La2Ag6Al3 in P-62m; DFT-r2SCAN; bare plasma frequency ωpl 3.42 eV; RMS Fermi velocity 4.85 ×10⁵ m/s; electrical resistivity times electron MFP 21.2 ×10⁻¹⁶ Ω m²; minimum plasma frequency 3.04 eV; maximum Drude plasma frequency 4.07 eV; ρλ along the most favorable axis 15.2 ×10⁻¹⁶ Ω m²
Ba5BiAs2 in I4/mcm, No. 140; r2SCAN+rVV10; Ba 5d partial density of states at the Fermi level per eV per Ba atom 0.047; Bi 6s partial density of states at the Fermi level per eV per Bi atom 0.001; Bi 6p partial density of states at the Fermi level per eV per Bi atom 0.011; As 4s partial density of states at the Fermi level per eV per As atom 0.003; As 4p partial density of states at the Fermi level per eV per As atom 0.029
Sr2GdRuO6 in C2/m, No. 12; DFT-r2SCAN; size of the Gd NMR quadrupolar coupling CQ 174 MHz; Gd NQR frequency ν_NQR (highest line) 89.0 MHz; Vzz(Ru) 0.75 ×10²¹ V/m²; electric field gradient asymmetry η at the ruthenium nucleus 0.43; size of the Ru NMR quadrupolar coupling CQ 8.38 MHz; Ru NQR frequency ν_NQR (highest line) 2.43 MHz
SrCrSi4O10 in P4/ncc; r2SCAN+U; modulus of rigidity 37.7 GPa; E-modulus 100 GPa; transverse contraction ratio 0.33; ρ_calc 3.14 g/cm^3; bulk modulus of elasticity 91.8 GPa; elastic anisotropy index Aᵁ 1.4
C26H24CdF2N8O10 in P-1, No. 2; DFT-HSE06; theoretical Eg (direct) 4.19 eV; theoretical band gap with SOC 4.17 eV
YCoRh in Imma, No. 74; DFT-r2SCAN; net magnetization 0.59 μ_B/atom
Sr2Cu2ZnO2S2 in I4/mmm, No. 139; DFT-r2SCAN; size of the Cu NMR quadrupolar coupling CQ 3.38 MHz; Cu NQR frequency ν_NQR (highest line) 1.69 MHz; Vzz(Zn) 17.1 ×10²¹ V/m²; electric field gradient asymmetry η at the zinc nucleus 0.00; size of the Zn NMR quadrupolar coupling CQ 50.4 MHz; Zn NQR frequency ν_NQR (highest line) 15.1 MHz
BaAl in P6_3/mmc, No. 194; r2SCAN+rVV10; average partial charge on barium by Bader partitioning 0.77 e; average partial charge on aluminum by Bader partitioning -0.77 e
SrPa2F11 in Ibam, No. 72; DFT-r2SCAN; theoretical band gap with SOC 0.00 eV
Y5ScS6 in C2/m, No. 12; DFT-r2SCAN; electronic DOS at the Fermi energy 0.46 per eV per atom
C4H8Br2O2Zn in P2_1/c, No. 14; r2SCAN+rVV10; 3d orbital population per Zn atom (occupied states) 10; zinc 3d band centre (filled states only, valence band top at zero) -5.03 eV; 1s orbital population per H atom (occupied states) 0.7; hydrogen 1s band centre (filled states only, valence band top at zero) -5.01 eV; 2p orbital population per C atom (occupied states) 2.8; carbon 2p band centre (filled states only, valence band top at zero) -5.15 eV
Rh14CuZn in P4/mmm, No. 123; DFT-r2SCAN; average partial charge on rhodium by Bader partitioning -0.05 e; average partial charge on copper by Bader partitioning 0.24 e; average partial charge on zinc by Bader partitioning 0.51 e